compound	theory	remark	log10 of the rate constant in cm³ molecule⁻¹ s⁻¹ (100 °C, high-pressure limit)	log10 of the rate constant in cm³ molecule⁻¹ s⁻¹ (200 °C, high-pressure limit)	log10 of the rate constant in cm³ molecule⁻¹ s⁻¹ (300 °C, high-pressure limit)	log10 of the rate constant in cm³ molecule⁻¹ s⁻¹ (400 °C, high-pressure limit)
gas-phase reaction Al(CH3)(OH)2 + H2O → Al(OH)3 + CH4	transition-state theory with Eckart tunneling on PBE0-D3(BJ)//ωB97X-D3(BJ)	the same calculation in ωB97M-V missed its lab check on rates	-12.7	-12.8	-12.9	-12.9